Computed values

Co2Pt3Ni4 in C2/m was studied in r2SCAN meta-GGA, where its mean density of states in a window of roughly ±0.4 eV centred on E_F equals 0.882 states/eV per atom, its spin polarization near the Fermi level equals -68.01 %, its Hill shear modulus equals 97.71 GPa, its Young's modulus (Voigt–Reuss–Hill average) equals 256.6 GPa, its largest single-site spin moment (m_max) equals 2.123 Bohr magnetons and its Poisson's ratio from the Hill-averaged bulk and shear moduli equals 0.313.

Nb at the Ta position (NbTa) (next to 12 Co, 1 Ta and 3 W) in Ta3WCo8 in P3m1 (1 in 9) was studied in DFT (PBEsol), where its mean density of states in a window of roughly ±0.4 eV centred on E_F equals 1.456 states/eV per atom.

In at the Mn position (InMn) in orthorhombic MnAl6 (1 in 4) was studied in AM05, where its mean density of states in a window of roughly ±0.4 eV centred on E_F equals 0.414 states/eV per atom.

Within r2SCAN meta-GGA, N at the C position (NC) (next to 6 Zr) in ZrTaCSn in P-3m1 (1 in 8) is found to have a mean density of states in a window of roughly ±0.4 eV centred on E_F of 0.387 states/eV per atom.

Cd at the Zn position (CdZn) in TiZnIn2 in P4/mmm (1 in 8) was studied in DFT (PBEsol), where its mean density of states in a window of roughly ±0.4 eV centred on E_F equals 0.422 states/eV per atom.

A neutral C interstitial defect (C_i) in In3Sn in Pm-3m (32-atom cell) was studied in HSEsol (remark: doubtful), where its mean density of states in a window of roughly ±0.4 eV centred on E_F equals 0.425 states/eV per atom.

W4MoGe5Si5 in Cm was studied in rev-vdW-DF2, where its mean density of states in a window of roughly ±0.4 eV centred on E_F equals 0.193 states/eV per atom.

HfSnS3Te in P3m1 was studied in rev-vdW-DF2 (remark: doubtful), where its mean density of states in a window of roughly ±0.4 eV centred on E_F equals 0.264 states/eV per atom.

Y2NiPd7P4 in C2 (middle pair) was studied in r²SCAN+SOC, where its mean density of states in a window of roughly ±0.4 eV centred on E_F equals 0.399 states/eV per atom.

Within OFR2, Nb substituting for Ta in TaIr2 in Pnma (1 in 8) is found to have a mean density of states in a window of roughly ±0.4 eV centred on E_F of 0.561 states/eV per atom.

Within HSE06 hybrid DFT, Cd at the Ga position (CdGa) (site 2 of 4) in Sr3Ga8 in C2/m (1 in 24) is found to have a mean density of states in a window of roughly ±0.4 eV centred on E_F of 0.315 states/eV per atom.

Within HSE06 hybrid DFT, Cd at the Al position (CdAl) (7-fold site) in SrY2Ag2Al7 in R-3m (1 in 28) is found to have a mean density of states in a window of roughly ±0.4 eV centred on E_F of 0.336 states/eV per atom.

Within r2SCAN meta-GGA, Ni substituting for Mn in MnAu4Ag in P4/mmm (1 in 4) (remark: not the ground state) is found to have a mean density of states in a window of roughly ±0.4 eV centred on E_F of 0.313 states/eV per atom, a spin polarization near the Fermi level of -18.55 %, a total spin moment m_s of the cell of 13.84 Bohr magnetons and a largest single-site spin moment (m_max) of 4.339 Bohr magnetons.

Within DFT (PBEsol), Rh18BiP11 in C2 is found to have a mean density of states in a window of roughly ±0.4 eV centred on E_F of 0.422 states/eV per atom.

A neutral vacancy on the Ru sublattice (VRu) in RuRh3Al4 in Pmmm (32-atom cell) was studied in DFT (PBEsol), where its mean density of states in a window of roughly ±0.4 eV centred on E_F equals 0.262 states/eV per atom.

Hf2NbSe3Te3 in P1 was studied in r²SCAN+D3(BJ), where its mean density of states in a window of roughly ±0.4 eV centred on E_F equals 0.415 states/eV per atom.

A neutral Al-on-La antisite defect (AlLa) in LaTiAlGe2 in I-4m2 (25-atom cell) was studied in r²SCAN+SOC, where its mean density of states in a window of roughly ±0.4 eV centred on E_F equals 0.633 states/eV per atom.

Within r²SCAN+rVV10, Au at the Co position (AuCo) (site 2 of 3) in Sr2RuCo3Ge4 in C222 (1 in 9) is found to have a mean density of states in a window of roughly ±0.4 eV centred on E_F of 0.519 states/eV per atom, a spin polarization near the Fermi level of -1.24 %, a total spin moment m_s of the cell of 3.373 Bohr magnetons and a largest single-site spin moment (m_max) of 1.228 Bohr magnetons.

Within DFT (PBEsol), a neutral As vacancy (site 3 of 4) in Zr7As4 in P-1 (44-atom cell) is found to have a mean density of states in a window of roughly ±0.4 eV centred on E_F of 0.760 states/eV per atom.

Sc6As5Se in C2/m was studied in r2SCAN meta-GGA, where its mean density of states in a window of roughly ±0.4 eV centred on E_F equals 0.199 states/eV per atom, its Hill shear modulus equals 63.32 GPa, its Young's modulus (Voigt–Reuss–Hill average) equals 154.3 GPa, its Poisson's ratio from the Hill-averaged bulk and shear moduli equals 0.219, its longitudinal wave velocity of the polycrystalline aggregate equals 5.999 km/s and its polycrystalline shear wave velocity equals 3.600 km/s.

Ni substituting for Pt (next to 4 Mo and 8 Pt) in MoPt3 in Pmmm (16.7% Ni) was studied in DFT (PBEsol), where its mean density of states in a window of roughly ±0.4 eV centred on E_F equals 0.840 states/eV per atom.

Vanadium at the Nb position in FeNbGe2 in P4/nmm (1 in 8) was studied in r2SCAN meta-GGA, where its mean density of states in a window of roughly ±0.4 eV centred on E_F equals 0.360 states/eV per atom, its spin polarization near the Fermi level equals -31.59 %, its total spin moment m_s of the cell equals 24.24 Bohr magnetons and its largest single-site spin moment (m_max) equals 2.867 Bohr magnetons.

A neutral vacancy on the Ba sublattice (VBa) in Ba2YAg3Bi4 in P-4m2 (30-atom cell) was studied in HSE06 hybrid DFT, where its mean density of states in a window of roughly ±0.4 eV centred on E_F equals 0.237 states/eV per atom.

Within r2SCAN meta-GGA, Pt at the In position (PtIn) in D019 Ti3In in P6_3/mmc (1 in 6) is found to have a mean density of states in a window of roughly ±0.4 eV centred on E_F of 1.199 states/eV per atom.

Within optB88-vdW, ZrNb2N3 in P-6m2 is found to have a mean density of states in a window of roughly ±0.4 eV centred on E_F of 0.303 states/eV per atom.

LaCuAuGe2 in I-4m2 was studied in DFT (PBEsol), where its mean density of states in a window of roughly ±0.4 eV centred on E_F equals 0.274 states/eV per atom.

SnGe3S4Se2Te2 in Cm was studied in DFT-LDA, where its mean density of states in a window of roughly ±0.4 eV centred on E_F equals 0.240 states/eV per atom.

A neutral Al-on-Au antisite defect (AlAu) (4-fold site) in LaAu4ZnAl2 in R-3m (32-atom cell) was studied in r²SCAN+SOC, where its mean density of states in a window of roughly ±0.4 eV centred on E_F equals 0.372 states/eV per atom.

Within optB88-vdW, Au at the Pd position (AuPd) in Y3IrPd2Al3 in P31m (1 in 6) (remark: doubtful: the average over energy may be far from the value at the Fermi level itself, and can even change the other way) is found to have a mean density of states in a window of roughly ±0.4 eV centred on E_F of 0.700 states/eV per atom.

Within r2SCAN meta-GGA, a neutral vacancy on the Cr sublattice (VCr) in NbWCrN3 in Cm (24-atom cell) is found to have a mean density of states in a window of roughly ±0.4 eV centred on E_F of 0.165 states/eV per atom, a spin polarization near the Fermi level of 34.43 %, a total spin moment m_s of the cell of 2.128 Bohr magnetons and a largest single-site spin moment (m_max) of 3.123 Bohr magnetons.

Ta4AlGe in P4/mcc was studied in DFT (PBEsol), where its mean density of states in a window of roughly ±0.4 eV centred on E_F equals 0.605 states/eV per atom.

Within r2SCAN meta-GGA, NbW6Mo5 in Immm is found to have a mean density of states in a window of roughly ±0.4 eV centred on E_F of 0.450 states/eV per atom.